Calculated properties

compound; case; theory; remark; result
Ru(10-11) with one top-layer Ru atom replaced by Ge; -; rev-vdW-DF2; -; "height of the germanium atom over the uppermost atoms of the pristine surface 0.14 angstrom; Ge displacement from the ideal lattice site 0.16 angstrom; Ge–Ru nearest-neighbour distance 2.64 angstrom; q_Bader(Ge) 0.09 e; largest shift in a host atom's position 0.05 angstrom"
substitutional Ge on the Ni site 3.8 Å below the Ni-terminated δ-Ni2Si(100) surface; cell edges b₀ < a₀ < c₀, Ge sits off the site in the optimized structure; rev-vdW-DF2; a host atom moved far off its site; "height of the germanium atom over the uppermost atoms of the pristine surface -1.75 angstrom; Ge displacement from the ideal lattice site 2.05 angstrom; Ge–Ni nearest-neighbour distance 2.31 angstrom; Ge–Si nearest-neighbour distance 2.49 angstrom; q_Bader(Ge) 0.15 e; largest shift in a host atom's position 1.35 angstrom"
Ge in place of one Co atom in the top plane of the ferromagnetic Co(0001) surface; -; rev-vdW-DF2; -; "height of the germanium atom over the uppermost atoms of the pristine surface 0.28 angstrom; Ge displacement from the ideal lattice site 0.28 angstrom; Ge–Co nearest-neighbour distance 2.51 angstrom; q_Bader(Ge) -0.06 e; change in the slab's magnetic moment -2.7 μB; largest shift in a host atom's position 0.03 angstrom"
one germanium atom incorporated on the nickel sublattice of NiSi at 0.3 Å below the Ni/Si-terminated (111) face; lattice constants ordered b < a < c; rev-vdW-DF2; -; "height of the germanium atom over the uppermost atoms of the pristine surface 0.42 angstrom; Ge displacement from the ideal lattice site 0.76 angstrom; Ge–Si nearest-neighbour distance 2.47 angstrom; Ge–Ni nearest-neighbour distance 2.73 angstrom; q_Bader(Ge) -0.01 e; largest shift in a host atom's position 0.43 angstrom"
Ir(111) with one top-layer Ir atom replaced by Ge; -; rev-vdW-DF2; -; "height of the germanium atom over the uppermost atoms of the pristine surface 0.15 angstrom; Ge displacement from the ideal lattice site 0.15 angstrom; Ge–Ir nearest-neighbour distance 2.77 angstrom; q_Bader(Ge) 0.44 e; largest shift in a host atom's position 0.04 angstrom"
Ge in place of one Nb atom 0.7 Å below the Si-terminated NbSi2(10-12) surface; Ge relaxes off the site; rev-vdW-DF2; a host atom moved far off its site; "height of the germanium atom over the uppermost atoms of the pristine surface -0.14 angstrom; Ge displacement from the ideal lattice site 1.18 angstrom; Ge–Si nearest-neighbour distance 2.63 angstrom; Ge–Nb nearest-neighbour distance 2.74 angstrom; q_Bader(Ge) 0.03 e; largest shift in a host atom's position 1.26 angstrom"